Computed values

## zinc-blende SiGe (F-43m), Ni on Si's site, an ordered alloy, net spin 1 μB at charge +1 and 2 μB at charge 0
HISS + one-dimensional multiphonon theory with HSE06 coupling results
remark: the same atoms are lower as another defect; the spin is unsure; a real capture probably passes through an excited state; such values missed their lab check badly, and real capture can be far faster
direct multiphonon-emission cross section for valence-band hole capture at 300 K, q = 0: 8.6e-14 cm²

## vacancy of B beside an adatom of H in free-standing monolayer h-BN
rev-vdW-DF2 results
remark: the conduction band edge is a weakly bound state; an unsure charge correction; such values missed their lab check
charge-state transition level (2-/1-) under the CBM: -0.56 eV

## Ga2O3 (amorphous), O atom (neighbours Ga at 1.84 Å (which has 3 O), Ga at 1.88 Å (5 O), Ga at 1.98 Å (3 O); 2.39 Å from the defect) at an O vacancy holding one H (charge 0; as H on metal; the missing O was bonded to 3 Ga; nearest metals Ga at 2.2 Å, Ga at 2.4 Å, Ga at 2.6 Å, Ga at 3.1 Å and Ga at 3.3 Å)
LAK on r2SCAN geometries results
remark: a learned potential made the glass; this form is never the stable one in HSE06
s-orbital spin population in the atom's PAW sphere: 0.009 electrons
p-projected spin density integrated over the atomic PAW sphere: 0.052 electrons

## gaseous ZrCp2Cl2, 10 Pa in N2 carrier gas at 100 Pa
unimolecular rate theory on ωB97M(2)//PBE0-D3(BJ) results
remark: the same calculation in ωB97M-V missed its lab check on main-group rates
log₁₀ k_uni,tot (s⁻¹), upper bound for one-step decomposition at T = 100 °C: -32.5
log₁₀ k_uni,tot (s⁻¹), upper bound for one-step decomposition at T = 200 °C: -21.2
log₁₀ k_uni,tot (s⁻¹), upper bound for one-step decomposition at T = 300 °C: -13.9
log₁₀ k_uni,tot (s⁻¹), upper bound for one-step decomposition at T = 400 °C: -8.8
temperature giving an upper bound of 0.01 s⁻¹ on the total first-order rate constant for one-step unimolecular decomposition: 605 °C